Simulation summary

compound, space group, functional, energy above the rivals' mixture by the RPA [meV per atom]
Ta5N6, P63/mcm, the RPA on the rivals' mixture (on r²SCAN's orbitals), -7